{"compound": "BaBi2O4", "space_group": "#12", "system": "Ni replacing Bi (NiBi), Wyck. 4i, x/a = 0.43, y/b = 0, z/c = 0.74", "method": "r²SCAN+rVV10 with HSE06 band edges", "PL FWHM (300 K, hole capture, initial charge -1) [eV]": 0.59}
{"compound": "Ga6Hf3Mn2 (011)", "space_group": "#59", "system": "top layer Ga, then HfGa", "method": "DFT-r2SCAN", "vacuum work function [eV]": 4.48}
{"compound": "InGaZnO4", "space_group": "P2/m", "system": "Al on Ga's site next to Li on Zn's site, an ordered alloy", "method": "DFT-HSE06", "binding energy (Al(Ga) (q = 0) + Li(Zn) (q = +1) → (Al(Ga)-Li(Zn)) (q = +1), energy released on pairing) [eV]": -0.04, "binding energy (Al(Ga) (q = 0) + Li(Zn) (q = 0) → (Al(Ga)-Li(Zn)) (q = 0), energy released on pairing) [eV]": -0.08, "binding energy (Al(Ga) (q = 0) + Li(Zn) (q = -1) → (Al(Ga)-Li(Zn)) (q = -1), energy released on pairing) [eV]": 0.03}
{"compound": "MgNi2Bi4", "space_group": "Cmcm", "system": "(011) surface, ending in MgBi (out of MgBi2) over Bi (out of MgBi2) and Ni", "method": "r²SCAN+rVV10", "outward displacement of the outermost Bi atoms relative to the slab centre [angstrom]": -0.22, "outward displacement of the outermost Mg atoms relative to the slab centre [angstrom]": -0.96}
{"compound": "SbSe3Sn (10-1)", "space_group": "#11", "system": "top layer Se, then Sb, Se, Se, Sn and Se", "method": "r²SCAN+rVV10", "scalar surface stress ½ Tr f (positive if tensile) [N/m]": 0.3}
{"compound": "S3Zr (170)", "space_group": "#63", "system": "top layer S, then S, Zr, S, S, S, S, Zr, S and Zr", "method": "r²SCAN+rVV10", "outward displacement of the outermost S atoms relative to the slab centre [angstrom]": -0.27}
{"compound": "F3OV (100)", "space_group": "#14", "system": "top layer F, then O, from the bulk band edges", "method": "DFT-HSE06", "CBM depth below vacuum [eV]": 5.84}
{"compound": "Sr2ZnP2", "space_group": "Cmc21", "system": "P vacancy, site 4a at 0 0.44 0.8, in the growth that favours it most", "method": "r²SCAN+rVV10 with HSE06 band edges", "remark": "further charges may be stable", "formation energy at the VBM for charge state +2 [eV]": -0.14, "formation energy at the VBM for charge state +1 [eV]": 0.43, "formation energy at the VBM for charge state 0 [eV]": 1.58, "formation energy at the VBM for charge state -1 [eV]": 3.01}
{"compound": "sylvanite (AgAuTe4)", "system": "(010) facet, top layer Ag, then 2 Te", "method": "r²SCAN+rVV10", "specific surface energy [J m-2]": 0.36}
{"compound": "GeO5Sr3", "space_group": "#130", "system": "vacancy on the Ge sublattice (VGe)", "method": "r²SCAN with HSE06 band edges", "zero-phonon energy for hole capture at a centre of charge -3 [eV]": 2.41, "Franck–Condon shift for hole capture at charge -3 [eV]": 1.74, "mean phonon energy ħω for hole capture at q = -3 [meV]": 12, "HR factor S, lower limit (h⁺ capture, charge state -3)": 145.6, "classical barrier height Eb for nonradiative h⁺ capture at q = -3 [eV]": 0.06}
{"compound": "CaIn2O4", "space_group": "#227", "system": "Mg replacing In (MgIn)", "method": "r²SCAN with HSE06 band edges", "remark": "further charges may be stable", "acceptor ionization energy (0/-) [eV]": 1.19, "(0/-) CTL below the CBM [eV]": 2.37}
{"compound": "Co2IPr2 (10-10)", "space_group": "#194", "system": "top layer Co2I, then 4 Pr", "method": "r²SCAN+rVV10", "specific surface energy [J m-2]": 1.19}